PBEsol run on In3PAsSb (Cm), (010) surface plane, 6.5 Å film finished: specific surface energy = 0.6 J m⁻²
LDA run on MgAg (R-3m), (10-10) surface plane, 5.2 Å film finished: specific surface energy = 0.9 J m⁻²
PBE run on Ru3Ag (P4/mmm), (110) surface plane, 7.6 Å film (remark: doubtful: it includes the strain energy of another functional's geometry) finished: specific surface energy = 2.1 J m⁻²
PBEsol run on Co2SbAsSe2 (P21), (001) surface plane, 11.6 Å film finished: specific surface energy = 1.1 J m⁻²
PBE run on NbMo (I41/amd), (110) surface plane, 9.0 Å film (remark: doubtful: it includes the strain energy of another functional's geometry) finished: specific surface energy = 2.6 J m⁻²
MACE-MPA-0 (machine-learned potential) run on chalcopyrite CuInTe2, (110) surface plane, 6.5 Å film finished: specific surface energy = 0.3 J m⁻²
CHGNet 0.3.0 (machine-learned potential) run on tetragonal BaFe2As2, (100) surface plane, 5.9 Å film finished: specific surface energy = 0.6 J m⁻²
r2SCAN run on MgO, (001) surface plane, 10.5 Å film finished: specific surface energy = 1.1 J m⁻²; vs measured: surface energy = 1.2 J/m² ((001) face, extrapolated to 0 K)
PBE run on LaCu2Ge2 (I4/mmm), (100) surface, 4.2 Å film (remark: doubtful: it includes the strain energy of another functional's geometry) finished: specific surface energy = 1.2 J m⁻²
PBE run on LiFeF4 (Cmmm), (100) surface plane, 9.7 Å film (remark: not the ground state) finished: specific surface energy = 1.3 J m⁻²
PBE run on CdSbS2Br (C2/m), (010) surface plane, 7.8 Å film (remark: doubtful: it includes the strain energy of another functional's geometry) finished: specific surface energy = 0.2 J m⁻²
PBEsol run on AuAg2 (P-3m1), (0001) surface plane, 21.7 Å film (remark: doubtful: it includes the strain energy of another functional's geometry) finished: specific surface energy = 1.1 J m⁻²
PBEsol run on SrCuZnGe2 (I-4m2), (100) surface plane, 6.3 Å film finished: specific surface energy = 1.1 J m⁻²
rev-vdW-DF2 run on PtCu2 (I4/mmm), (100) surface, 6.9 Å film (remark: doubtful: it includes the strain energy of another functional's geometry) finished: specific surface energy = 2.1 J m⁻²
SevenNet-0 (machine-learned potential) run on NbVAsP (Imm2), (100) surface plane, 8.3 Å film finished: specific surface energy = 1.6 J m⁻²
MACE-MPA-0 (machine-learned potential) run on SiGe2N4 (P21/m), (010) surface plane, 6.0 Å film finished: specific surface energy = 1.9 J m⁻²
PBE run on TiTaAl4 (P2/m), (100) surface plane, 18.1 Å film (remark: doubtful: it includes the strain energy of another functional's geometry) finished: specific surface energy = 1.7 J m⁻²
PBE run on L10 NiFe, (101) surface plane, 8.2 Å film finished: specific surface energy = 2.1 J m⁻²
r2SCAN run on ZrSiSe (P4/nmm), (100) surface plane, 5.4 Å film finished: specific surface energy = 1.8 J m⁻²
PBEsol run on Fe3Ni2 (R-3m), (0001) surface, 8.1 Å film finished: specific surface energy = 2.6 J m⁻²
PET-MAD-S 1.6 (machine-learned potential) run on PbCdSSe (P3m1), (11-20) surface plane, 6.1 Å film finished: specific surface energy = 0.4 J m⁻²
PET-MAD-S 1.6 (machine-learned potential) run on SnSeS (Imma), (110) surface, 10.6 Å film finished: specific surface energy = 0.4 J m⁻²
LDA run on Mg3Au (P63/mmc), (0001) surface plane, 17.2 Å film (remark: doubtful: it includes the strain energy of another functional's geometry) finished: specific surface energy = 1.1 J m⁻²
PBEsol run on KFeCl3 (Pnma), (001) surface, 21.3 Å film finished: specific surface energy = 0.2 J m⁻²